The model's 10 Ru atoms bonded to nine Ru and one O in the electrode in a stack of amorphous Al2O3 between Ru(0001) electrodes was studied in PBEsol on r2SCAN geometries (remark: atoms' shifts narrowly missed their lab check; one small model of the interface; the stack has a lower, rebuilt form), where its mean ΔEB(Ru 3d) (initial state, relative to the electrode-interior mean) equals -0.09 eV, its minimum initial-state Ru 3d core-level shift relative to the mean line inside the electrode equals -0.22 eV and its max. initial-state Ru 3d BE shift vs. the mean BE inside the electrode equals 0.14 eV.